## ordered BeTe0.25S0.75 (space group No. 26)
HSE06 results
magnetic moment: 0.00 μB/atom

## CuLu2LiSe4 (space group No. 160)
HSE06 results
calculated least direct gap: 2.61 eV
calculated band gap with spin-orbit coupling: 1.88 eV